When cubic BeHg$_3$S$_4$ (P$\bar{4}$3m) (at 2 GPa) is calculated with PBEsol, the average electron effective mass is 0.09 m_e.

We ran r2SCAN on rhombohedral YScIn$_2$N$_4$ (R3m) (under biaxial strain of +3% in the (0001) plane) and found that its average electron effective mass is 0.23 m_e.

When triclinic C$_{14}$H$_{14}$Cl$_2$N$_2$OZn (P$\bar{1}$) (at 2 GPa) is calculated with HSE06+D3(BJ) (remark: doubtful), the average electron effective mass is 5.65 m_e.

We ran rVV10 on C10H18 (P21/c) (at 1.5 GPa) and found that its average electron effective mass is 1.60 m_e.

We ran HLE16 on hexagonal NaGaPH (P6$_3$mc) and found that its average electron effective mass is 0.20 m_e.

We ran r2SCAN on monoclinic Cd$_3$Zn$_4$SSe$_6$ (Cm) (under uniaxial strain of +0.75% in the [010] direction) and found that its average electron effective mass is 0.12 m_e.

When rhombohedral Bi$_6$TeO$_{12}$ (R$\bar{3}$) is calculated with MS2, the average electron effective mass is 0.91 m_e.

When orthorhombic magnesium silicon nitride (Pna2$_1$) (under uniaxial strain of -0.8% in the [001] direction) is calculated with r2SCAN, the average electron effective mass is 0.36 m_e.

When triclinic C$_6$H$_4$ClNO$_2$ (P$\bar{1}$) (at 1.5 GPa) is calculated with rVV10, the average electron effective mass is 1.30 m_e.

We ran LDA on monoclinic scandium oxybromide (ScOBr) (C2/m) (in the unit cell of ScOI) and found that its average electron effective mass is 1.56 m_e.

When rhombohedral KTlBr$_2$ (R$\bar{3}$m) is calculated with MS2, the average electron effective mass is 0.46 m_e.

When triclinic GaAlBAs$_2$P (P1) (56% unlike-species pairs, P1 ordering) is calculated with PBEsol (remark: doubtful: it relaxed to a cell whose proportions differ from the given one's by over 8%), the average electron effective mass is 0.45 m_e.

We ran rev-vdW-DF2 on trigonal Sr$_2$TeCl$_2$ (P$\bar{3}$m1) and found that its average electron effective mass is 0.53 m_e.

We ran r2SCAN on monoclinic BaTi$_2$InO$_6$ (Cm) and found that its average electron effective mass is 1.35 m_e.

When trigonal Al$_2$WO$_6$ (P$\bar{3}$1m) is calculated with PBEsol, the average electron effective mass is 1.51 m_e.

When 3R-Lu$_2$CCl$_2$ is calculated with rev-vdW-DF2, the average electron effective mass is 0.45 m_e.

We ran HLE17 on monoclinic RbGaP (C2/m) and found that its average electron effective mass is 0.29 m_e.

When trigonal silicon carbide (SiC) (P3m1) (under uniaxial strain of +2% in the [1$\bar{1}$00] direction) is calculated with PBEsol, the average electron effective mass is 0.35 m_e. In the lab, unstrained SiC (alpha, wurtzite, P63mc) shows an electron mass of 0.6 m_e (300 K).

When tetragonal Rb$_2$SeCl$_4$Br$_2$ (I4/mmm) is calculated with PBEsol, the average electron effective mass is 0.45 m_e.

When monoclinic Rb$_2$Al$_2$BiAsH$_2$ (Pm) (under uniaxial strain of -2.4% in the [010] direction) is calculated with PBEsol, the average electron effective mass is 0.12 m_e.

We ran PBEsol on orthorhombic cadmium diphosphide (at 2 GPa) and found that its average electron effective mass is 0.49 m_e.

We ran optB88-vdW on monoclinic C$_4$H$_9$PO$_4$S (Pc) and found that its average electron effective mass is 2.79 m_e.

We ran r2SCAN on tetragonal TiGeO$_4$ (I4$_1$/amd) and found that its average electron effective mass is 3.16 m_e.

When monoclinic K$_2$Ge$_2$Se$_5$ (P2$_1$/c) is calculated with HISS, the average electron effective mass is 0.40 m_e.